First-principles data

Q: What does RPBE on rescaled r²SCAN geometries give for Ar bound to a monovacancy in cubic Pd in #225 (Ar coordinated by 12 Pd) (remark: not checked against measurements; run without spin, though r2SCAN would give the crystal moments; the small cell strains the interstitial, raising its energy)?
A: The Eb of interstitial Ar to the vacancy (no ZPE, Eb > 0 for attraction) is 4.45 eV and the trapping energy of interstitial argon at the vacancy (positive if trapping is favourable, including r2SCAN zero-point energy) is 4.45 eV.